Compound  Space group  Case  Method  ion-clamped dielectric constant passed to AMSET
AuSbTe  C2/c  temperature: 300, bands: hse06, carriers: holes, doping: 19  perturbation theory (r²SCAN)  36.9
Rh₃IrS₆  P1̄  temperature: 900, bands: hse06, carriers: holes, doping: 19  perturbation theory (r²SCAN)  19.6
stannite Cu2HgSiTe4  I-42m  -  perturbation theory (r²SCAN)  13.6
Tl₂CdSiTe₄  I4̄2m  temperature: 600, bands: hse06, carriers: electrons, doping: 19  perturbation theory (r²SCAN)  10.6
In₁₆O₁₇  Cm  temperature: 900, bands: hse06, carriers: electrons, doping: 19  perturbation theory (r²SCAN)  5.0
LiCuAsP₃  P2₁  temperature: 600, bands: hse06, carriers: holes, doping: 19  perturbation theory (r²SCAN)  11.5
Pd₃SnO₈  P2  -  perturbation theory (r²SCAN)  12.5
Cd2Ni3O8  C2/m  temperature: 600, bands: hse06, carriers: holes, doping: 19  perturbation theory (r²SCAN+U)  8.6
Cu3TaTe4  P-43m  temperature: 600, bands: hse06, carriers: electrons, doping: 19  perturbation theory (r²SCAN)  8.9
NaAlTe₃  Pnma  temperature: 600, bands: hse06, carriers: electrons, doping: 19  perturbation theory (r²SCAN)  6.3
cuprite (Cu₂O)  -  temperature: 600, bands: hse06, carriers: holes, doping: 21  perturbation theory (r²SCAN)  8.3
Hf₃Co₂Cu₂Sb₄  P4̄m2  temperature: 300, bands: hse06, carriers: electrons, doping: 19  perturbation theory (r²SCAN)  19.4
ordered Mg₀.₇₅Cd₀.₂₅Sb₂  C222  temperature: 900, bands: hse06, carriers: electrons, doping: 19  perturbation theory (r²SCAN)  14.4
Li₃GeSb₃Te₇  R3  temperature: 600, bands: hse06, carriers: electrons, doping: 19  perturbation theory (r²SCAN)  20.4
Bi4CuGeIr7Te3Se8  R3  temperature: 600, bands: hse06, carriers: electrons, doping: 19  perturbation theory (r²SCAN)  19.8
Hg₁₁ZnS₁₂  P1  temperature: 600, bands: hse06, carriers: electrons, doping: 19  perturbation theory (r²SCAN)  6.6
Rb₂CuScCl₆  Fm3̄m  temperature: 300, bands: hse06, carriers: electrons, doping: 19  perturbation theory (r²SCAN+U)  3.4
HgCd3Sb3As2P3  P21  temperature: 600, bands: hse06, carriers: electrons, doping: 19  perturbation theory (r²SCAN)  12.2
ordered Mg₀.₂₅Cd₀.₇₅Sb₂  C222  temperature: 600, bands: hse06, carriers: holes, doping: 19  perturbation theory (r²SCAN)  16.5
RaBaCe₂As₄  Imma  temperature: 600, bands: hse06, carriers: holes, doping: 19  perturbation theory (r²SCAN)  14.2
PbPtSe₃  R3̄  -  perturbation theory (r²SCAN)  21.1
Cu₃Au₃Ta₂Se₈  R3m  temperature: 600, bands: hse06, carriers: holes, doping: 19  perturbation theory (r²SCAN)  7.0
ordered CdAs₀.₅P₀.₅  P2₁/c  temperature: 900, bands: hse06, carriers: electrons, doping: 19  perturbation theory (r²SCAN)  15.4
KPb₄LaSe₆  I4₁/amd  temperature: 600, bands: hse06, carriers: holes, doping: 19  perturbation theory (r²SCAN)  11.4